DFT results

| compound | symmetry | system | functional | remark | result |
|---|---|---|---|---|---|
| Ac$_2$Ni$_2$Ga (110) | Immm, no. 71 | spin polarization neglected | r2SCAN | - | γ$_{surf}$ 0.74 J/m^2 |
| Rb$_4$ScHf$_2$SnSbO$_{12}$ | P3m1, no. 156 | - | PBEsol | - | net spin moment 0.00 μB per atom |
| In$_2$V$_3$Cl$_8$ | R$\bar{3}$m, no. 166 | - | r²SCAN+rVV10 | - | V/N 26.4 Å^3/atom |
| CoSiN$_2$ | Pna2$_1$, no. 33 | - | r²SCAN+rVV10 | - | V/N 10.1 Å^3/atom |
| Ta$_{49}$Si$_{15}$ | P1, no. 1 | - | r2SCAN | - | formation enthalpy -0.41 eV per atom |
| Li$_2$Pt$_2$Ti$_2$O$_9$ | P$\bar{3}$c1, no. 165 | - | r2SCAN | - | bulk modulus B$_0$ 120 GPa |
| Mg$_3$SiTe | R$\bar{3}$m, no. 166 | - | r²SCAN+rVV10 | - | shear modulus 19 GPa; modulus of elasticity in tension 47 GPa |
| WRu$_2$Os | Pmmn, no. 59 | - | r2SCAN | - | net spin moment 0.00 μB per atom |
| Ti5Os2O2 | I4/mmm | - | r2SCAN | - | ρ 9.51 g/cm3; crystal binding energy relative to isolated atoms 6.65 eV per atom; density of states at the Fermi level 0.156 per eV per atom |
| Ir$_2$Te$_3$Se$_3$ (100) | P2$_1$, no. 4 | - | r²SCAN+rVV10 | - | γ$_{surf}$ 0.73 J/m^2 |
| Ti$_2$WAl | Fm$\bar{3}$m, no. 225 | face: (1 0 0) | r2SCAN | - | {100} Wulff area fraction 2 % |
| Li3CuAl2O4F2 | P63/mmc | - | HSE06 | - | theoretical band-gap energy 4.07 eV |
| Sc$_2$Ge$_3$O$_9$ | R$\bar{3}$c, no. 167 | - | HSE06 | - | theoretical band-gap energy 3.57 eV |
| RaMo$_6$O$_{12}$ | I4/m, no. 87 | - | HSE06 | - | net spin moment 0.00 μB per atom |
| L12 Pt$_3$Pb | - | - | r2SCAN | - | shear modulus 47 GPa; modulus of elasticity in tension 130 GPa |
| ZnBe$_4$Se$_4$S | P2$_1$, no. 4 | - | G0W0 with spin-orbit coupling | - | theoretical band-gap energy 4.72 eV |
| HfOS (hafnium oxysulfide) | P2$_1$3, no. 198 | - | r²SCAN+rVV10 | - | formation enthalpy -2.85 eV per atom |
| CdZn$_3$In$_2$Al$_2$As$_4$S$_4$ | Cmm2, no. 35 | - | G0W0 with spin-orbit coupling | - | theoretical band-gap energy 1.76 eV |
| Li2SiSe3 | Cmc21 | - | r²SCAN+rVV10 | - | net spin moment 0.00 μB per atom |
| BaVO$_3$Br | Pnma, no. 62 | - | G0W0 with spin-orbit coupling | - | theoretical band-gap energy 4.85 eV |
| Pt$_{14}$CuGe (101) | P$\bar{1}$, no. 2 | - | r2SCAN | perhaps lowered by a distortion | γ$_{surf}$ 1.61 J/m^2 |
| beta-niobium subcarbide | - | - | r2SCAN | - | shear modulus 125 GPa; modulus of elasticity in tension 322 GPa |
| Ta3InC2S2 | P63/mmc | - | r2SCAN | - | ρ 9.97 g/cm3; energy above the convex hull of competing phases 33 meV atom⁻¹; crystal binding energy relative to isolated atoms 6.74 eV per atom; density of states at the Fermi level 0.31 per eV per atom |
| Cu$_{18}$O$_{17}$(O$_2$) | P1, no. 1 | (001)-oriented surface | r²SCAN+U+rVV10 | - | γ$_{surf}$ 0.80 J/m^2 |
| Cs$_2$RbYH$_6$ | Fm$\bar{3}$m, no. 225 | - | HSE06 | - | theoretical minimum direct energy gap 3.80 eV; theoretical fundamental gap including spin–orbit effects 3.79 eV |
| Cs$_2$Hg$_3$C$_{22}$ | P2/m, no. 10 | - | r2SCAN | - | formation enthalpy -0.04 eV per atom |
| WNiPt | Ama2 | - | r2SCAN | - | ρ 17.63 g/cm3; energy above the convex hull of competing phases 15 meV atom⁻¹; crystal binding energy relative to isolated atoms 6.30 eV per atom; density of states at the Fermi level 0.51 per eV per atom |
| Cd$_6$(OH)S$_5$Cl | P2$_1$/m, no. 11 | - | HSE06+D3 | - | theoretical minimum direct energy gap 2.34 eV; theoretical fundamental gap including spin–orbit effects 2.33 eV; ρ 4.76 g/cm3; energy above the convex hull of competing phases 31 meV atom⁻¹ |
| Y2ThO4ClF | P-3m1 | - | r²SCAN+rVV10 | - | theoretical band-gap energy 2.73 eV |
| MgBe$_2$Se$_3$ | Imm2, no. 44 | - | r²SCAN+rVV10 | - | V/N 19.7 Å^3/atom |
| WRe$_7$ (111) | Fm$\bar{3}$m, no. 225 | - | r2SCAN | - | γ$_{surf}$ 2.81 J/m^2 |
| Rb$_2$VSe$_3$ (001) | C2/m, no. 12 | - | r2SCAN | - | γ$_{surf}$ 0.19 J/m^2 |